Simulation summary

crystal & system & theory & remark & ¹¹⁵In C_Q [MHz] & asymmetry parameter η of the electric field gradient tensor \\
\hline
amorphous 3:1:1 indium-gallium-zinc oxide & In atom (neighbours O at 2.02, 2.03, 2.09 and 2.16 Å; nearest metal In at 3.23 Å; 2.1 Å from the defect) at an O vacancy (charge +2; the missing O was bonded to 3 In; nearest metals In at 2.1 Å, In at 2.2 Å, In at 2.3 Å, In at 3.2 Å and In at 3.3 Å) & HSE06 on r2SCAN geometries & such values missed their lab check, which had only other elements; a learned potential made the glass & 334 & 0.69 \\